According to hybrid DFT (HSE06), Cd3ZnS3Te (Pm) (+1% biaxial strain in the (010) plane) (remark: without LO-TO splitting) has a maximum zone-center phonon frequency (no LO-TO splitting) of 289 cm-1. At the DFT (r2SCAN) level, TaW<sub>4</sub>Ru (Cmm2, no. 35) shows a V/N of 16 A^3/atom. According to hybrid DFT (HSE06), RbNa2TeF (P4/mmm) has a computed smallest direct gap of 2.346 eV. According to DFT (r2SCAN), MoNiSi2 (P4/nmm) has a single-crystal elastic constant C33 of 319.8 GPa, a single-crystal elastic constant C44 of 137.7 GPa, an isotropic Poisson ratio (VRH) of 0.257, a polycrystalline longitudinal sound velocity of 7.358 km s⁻¹, a transverse wave speed c<sub>T</sub> in a polycrystalline solid of 4.205 km s⁻¹ and an elastic-constant Debye temperature T<sub>D</sub> of 592.6 K. At the MACE-MPA-0 (machine-learned potential) level, Ba<sub>3</sub>In<sub>2</sub>O<sub>6</sub> (I4/mmm, no. 139) (+2% uniaxial deformation along [110]) shows a ΔE vs. the undeformed cell of 3.145 meV per atom and a tension-positive uniaxial stress of 2.760 GPa. According to DFT-PBEsol, Al2B4As3Sb3 (P3m1) has a compression modulus of 93 GPa. At the vdW-DF3-opt1 level, B<sub>3</sub>N<sub>2</sub>P (I-4m2, no. 119) (at p = 6 GPa) shows a computed smallest direct gap of 1.631 eV. According to DFT-PBEsol, Mg<sub>3</sub>Zn<sub>4</sub>S<sub>5</sub>Se<sub>2</sub> (R3m, no. 160) has an elastic-constant Debye temperature T<sub>D</sub> of 300.7 K. According to hybrid DFT (HSE06), PbAg<sub>2</sub>Se<sub>2</sub> (P-3m1, no. 164) has a calculated density of 7.780 g/cm3, a ⟨d<sub>NN</sub>⟩ of 2.829 Å, an a of 4.430 Å, a lattice constant c of 7.293 Å and a mean Pb-site bond distance (CN = 6) of 3.094 Å. At the hybrid DFT (HSE06) level, Si<sub>7</sub>C (Pmm2, no. 25) (-1.6% uniaxial deformation along [100]) shows a V/N of 17 A^3/atom. At the SCAN level, Zr<sub>2</sub>Nb<sub>2</sub>Pd (I4/mmm, no. 139) shows an electronic DOS in a window of about ±0.2 eV centered on the Fermi energy of 0.881 states/eV per atom. At the mBEEF level, CsRb<sub>2</sub>AsF<sub>6</sub> (R3, no. 146) (in the CsRb<sub>2</sub>SbF<sub>6</sub> lattice) shows a computed smallest direct gap of 5.050 eV. According to DFT-PBEsol, Ta<sub>4</sub>Ni<sub>3</sub> (P6/mmm, no. 191) has a V/N of 14 A^3/atom. According to DFT (LDA), Zr<sub>4</sub>TeSe<sub>3</sub> (I4mm, no. 107) has a formation energy from the elements of -1.2 eV per atom. At the DFT (r2SCAN) level, RbKPdBr4 (Pmmm) shows an ε(0) of 5. According to hybrid DFT (HSE06), InGa<sub>3</sub>AlSb<sub>5</sub> (R3m, no. 160) has a computed smallest direct gap of 0.443 eV.